According to r2SCAN meta-GGA, monoclinic TiY5P6 [C2/m, #12] has a K_0 of 96 GPa.